DFT results

Crystal  Space group  System  Theory  Remark  Result
KNaPH  P3m1  -  DFT-PBEsol  -  elastic stiffness coefficient c<sub>13</sub> 4.08 GPa; elastic stiffness coefficient c<sub>33</sub> 29.31 GPa; elastic stiffness coefficient c<sub>44</sub> 4.81 GPa; Poisson's ratio (Voigt–Reuss–Hill average) 0.281; isotropic aggregate V<sub>P</sub> 4.225 km s⁻¹; transverse acoustic velocity v<sub>T</sub> in polycrystalline form 2.331 km s⁻¹
(001)-oriented CsC<sub>2</sub>N<sub>5</sub> surface  C2/c  film thickness 9.0 Å  DFT (LDA)  -  computed energy band gap 4.2 eV
YRhZn  -  film, in (10-10) orientation,, ≈12-Å-thick layer with the outermost Rh substituted by Co, indices in the ordered crystal's lattice basis  optB88-vdW  -  E<sub>vac</sub> − E<sub>F</sub> 3.3 eV
(100)-oriented Ta<sub>3</sub>NbV surface  C2/m  film thickness 19.8 Å  hybrid DFT (HSE06)  -  N(E) within ~0.2 eV of E<sub>F</sub> 1.071 states/eV per atom
(110)-oriented Zr<sub>2</sub>Al<sub>3</sub> surface  P4/m  film thickness 14.0 Å  DFT (r2SCAN)  -  E<sub>vac</sub> − E<sub>F</sub> 3.6 eV
TiSi<sub>4</sub>C<sub>5</sub>  Imm2  v<sub>Ti</sub><sup>×</sup>, cell size N<sub>atoms</sub> = 50  DD-PBE0  -  computed largest E<sub>g</sub> near the Fermi energy 1.392 eV; computed highest occupied to lowest unoccupied eigenvalue gap 1.392 eV; M<sub>tot</sub> per cell 2 Bohr magnetons; largest local magnetic moment (spin contribution) 0.461 Bohr magnetons
Pt<sub>9</sub>AlSn<sub>2</sub>  P4/mmm  -  DFT (r2SCAN)  -  N(E) within ~0.4 eV of E<sub>F</sub> 0.395 states/eV per atom
HfAuAl  P-6m2  -  PET-OMat-S (machine-learned potential)  -  E<sub>f</sub> -0.6 eV atom⁻¹
Ti2Au  I4/mmm  -  r2SCAN+SOC  -  N(E) within ~0.4 eV of E<sub>F</sub> 0.696 states/eV per atom
NaRaIrH<sub>6</sub>  F-43m  Ir<sub>Na</sub><sup>×</sup>, cell size N<sub>atoms</sub> = 36  hybrid DFT (HSE06)  -  computed highest occupied to lowest unoccupied eigenvalue gap 2.077 eV; M<sub>tot</sub> per cell 2 Bohr magnetons; largest local magnetic moment (spin contribution) 1.782 Bohr magnetons
InGa4P5  R3m  neutral Ga vacancy (site 2 of 4), 30-atom cell  BLYP+D3(BJ)  doubtful: the moment doesn't fit the electron count, so bands are partly filled on this k-mesh  M<sub>tot</sub> per cell 0.596 Bohr magnetons; largest local magnetic moment (spin contribution) 0.214 Bohr magnetons
LaAu<sub>9</sub>Zn<sub>3</sub>  P-1  Au<sub>i</sub><sup>×</sup>, cell size N<sub>atoms</sub> = 26  SG4  -  N(E) within ~0.4 eV of E<sub>F</sub> 0.342 states/eV per atom
PrCd2  -  (10-10) film, about 9 Å thick  DFT-PBEsol  -  unit-cell parameter a 3.065 Å; b 5.102 Å; avg. NN distance r<sub>NN</sub> 3.010 Å; thickness between the outermost atoms 7.512 Å
(010)-oriented SrCuBiSe<sub>3</sub> surface  P2<sub>1</sub>/m  film thickness 8.2 Å  hybrid DFT (HSE06)  -  avg. NN distance r<sub>NN</sub> 2.638 Å; film thickness measured between the outermost atomic centers 6.893 Å; smallest interatomic separation 2.385 Å
ScPd<sub>5</sub>Sb  P4/mmm  Sc<sub>Pd</sub><sup>×</sup> (10-fold site), cell size N<sub>atoms</sub> = 28  DFT (r2SCAN)  -  N(E) within ~0.4 eV of E<sub>F</sub> 0.286 states/eV per atom
Hf5Te4  I4/m  Pt substituting for Hf (12-fold site), 10% Pt  DFT (r2SCAN)  -  N(E) within ~0.4 eV of E<sub>F</sub> 0.539 states/eV per atom
LaTaO<sub>4</sub>  C2/c  -  DFT (r2SCAN)  -  mean nearest-neighbour (NN) distance of lanthanum for a coordination number of 8 2.509 Å
(110)-oriented Cs<sub>2</sub>NaScH<sub>6</sub> surface  Fm-3m  film thickness 12.5 Å  rSCAN  -  computed energy band gap 3.0 eV
Ti<sub>3</sub>Ir<sub>2</sub>CoInGaAl  Pm  -  MACE-MPA-0 (machine-learned potential)  -  bulk modulus K 148 GPa
MgCd3SeTe3  P3m1  -  DFT-PBEsol  -  bulk modulus K 42 GPa
VSe2  R3m  sheet, 2 layers  LDA+SOC  -  magnetic moment 0.3 μ_B/atom
(10-10)-oriented Ra<sub>2</sub>SrPo<sub>3</sub> surface  P-3m1  film thickness 4.4 Å  DFT-PBEsol  -  γ<sub>surf</sub> 0.6 J/m2
(110)-oriented MnPd<sub>4</sub>Al<sub>5</sub> surface  P4/mmm  film thickness 4.3 Å  hybrid DFT (HSE06)  -  E<sub>vac</sub> − E<sub>F</sub> 4.7 eV
CdZn<sub>2</sub>SSe<sub>2</sub>  Cm  -  SevenNet-l3i5 (machine-learned potential)  -  G<sub>VRH</sub> 18.90 GPa; polycrystalline Young's modulus (Hill) 50.94 GPa; Poisson's ratio (Voigt–Reuss–Hill average) 0.348; isotropic aggregate V<sub>P</sub> 4.053 km s⁻¹; transverse acoustic velocity v<sub>T</sub> in polycrystalline form 1.958 km s⁻¹; Debye temperature from elastic constants 226.2 K